First-principles data

Compound & Space group & Method & Energy of formation [eV per atom] & observed \\
\hline
In$_{16}$Ga$_{15}$Si$_2$P$_{31}$ & P1, no. 1 & r²SCANh & -0.42 & - \\
LiZr2Ta2C3O2 & R-3m & r²SCAN & -1.66 & - \\
Y$_2$Zr$_2$N$_3$ & C2/m, no. 12 & r²SCAN & -1.67 & - \\
chalcopyrite zinc germanium nitride & - & r²SCAN & -0.29 & - \\
CuS4O13 & C2/c & r²SCAN+U+rVV10 & -1.25 & - \\
Hg$_3$BeTe$_4$ & P$\bar{4}$3m, no. 215 & r²SCAN+rVV10 & -0.21 & - \\
CdTe & Pnnm & r²SCAN+rVV10 & -0.48 & CdTe (zincblende, F-43m): formation enthalpy -22.1 kcal/mol \\
GaAlP$_2$ & Pmc2$_1$, no. 26 & HSE06 & -0.62 & - \\
HfMn$_2$Al$_5$ & I4/mmm, no. 139 & r²SCAN & -0.39 & - \\
Zn35SnTe36 & P3m1 & r²SCAN+rVV10 & -0.50 & - \\
Ni$_4$Si$_3$As & Pm, no. 6 & r²SCAN & -0.39 & - \\
Zn$_2$Ga$_4$Se$_5$S$_3$ & Cm, no. 8 & r²SCAN & -0.80 & - \\